Simulation summary

β-Sr2SiO4 (P21/c) by BLYP (remark: doubtful: it includes the strain energy of another functional's geometry) -> formation energy -3.25 eV/atom; vs measured: formation enthalpy = -2329 kJ/mol (monoclinic)
FeCo2Ga (Fm-3m), (110) surface, 8.0 Å film by GGA-PBEsol -> density of states within about 0.2 eV of the Fermi level 0.764 states/eV per atom, largest spin moment on one atom 2.792 μB
tetragonal AuPd2 (I4/mmm, #139), Cd_Au center, on 1 of 9 sublattice sites by HSE -> density of states within about 0.4 eV of the Fermi level 0.661 states/eV per atom
rhombohedral Ni3Pd2Co3 (R3m, #160) by PET-OMat-S (machine-learned potential) -> shear modulus (Hill average) 83.36 GPa, Young's modulus (Hill average) 217.5 GPa, elastic constant C11 324.4 GPa, elastic constant C12 131.3 GPa, elastic constant C13 104.5 GPa, elastic constant C33 338.1 GPa
MAX-phase InZr2N, P_N center, dopant: P, 12.5% by r²SCAN -> lattice constant a 3.338 Å, lattice constant c 14.91 Å, mean distance from the doped site to its 6 nearest neighbours 2.445 Å, change in volume per atom 2.910 %
hexagonal Ag3Ca3As2Sb (P-62m, #189) by r²SCAN+rVV10 -> volume 22.1 Å³/atom
monoclinic Pt3TeS5 (Cm, #8), free-standing 2D crystal, layer count 2 by HSE06+D3(BJ) (remark: doubtful) -> ionization energy 5.04 eV
monoclinic Ti5MgN6 (010) surface (C2/m, #12), thickness t = 4.5 Å by r²SCAN -> mean distance to the nearest neighbour 2.057 Å, distance between the film's outermost nuclei 2.998 Å, shortest distance between two atoms 2.017 Å
L10 IrV (P4/mmm, #123), W_V center, on 1 of 16 sublattice sites by BEEF-vdW -> substitution energy 0.51 eV
orthorhombic MoZrGe (001) surface (Pnma, #62), thickness t = 16.6 Å by r²SCAN -> work function 4.16 eV
GeBi2Te4 (R-3m), S substituting for Te (3-fold site), 1 in 16 by LDA (remark: doubtful: it includes the strain energy of another functional's geometry) -> substitution energy -0.26 eV
ScTi4Ir5 (P4/mmm) by optPBE-vdW (remark: doubtful: it includes the strain energy of another functional's geometry) -> formation energy -0.91 eV/atom